DFT results

Crystal & Symmetry & System & Method & Remark & Result \\
\hline
3C-SiC & F$\bar{4}$3m & W incorporated on the Si sublattice, q = +2, defect density 1×10²⁰ cm⁻³, without phonon-carrier scattering & PBEsol (partly with r2SCAN force constants) + T-matrix and Boltzmann transport & the same calculation in r2SCAN missed its lab check on dopants that give free carriers; the defect's scattering is probably a little low; from a small supercell, whose images affect the defect strongly & lattice thermal conductivity at room temperature with defect scattering from force-constant changes only 312 W/m-K \\
AlN & - & Sb incorporated on the Al sublattice, charge state +2, free-carrier scattering neglected, defect concentration 1 × 10²⁰ cm⁻³, directionally averaged & PBEsol (partly with r2SCAN force constants) + T-matrix and Boltzmann transport & the same calculation in r2SCAN missed its lab check on dopants that give free carriers; the defect's scattering is probably a little low & lattice contribution to thermal conductivity at room temperature including boundary scattering with L$_b$ = 20 nm 27.1 W/m-K; lattice contribution to thermal conductivity at room temperature including boundary scattering with L$_b$ = 100 nm 53.1 W/m-K; lattice contribution to thermal conductivity at room temperature including boundary scattering with L$_b$ = 1000 nm 79.6 W/m-K \\
ZnInGaO4 & R3m & Cr on Ga's site, ordered model, charge +1, 2 unpaired electrons, no free-carrier scattering, 1e20 defects/cm³, averaged over directions & HSE06 (partly with r2SCAN force constants) + T-matrix and Boltzmann transport & the same calculation in r2SCAN missed its lab check on dopants that give free carriers; leaves out scattering by the defect's spin or reorientation; the real, disordered material conducts heat much less well & lattice thermal conductivity at room temperature with defect scattering from the mass difference only 25.3 W/m-K \\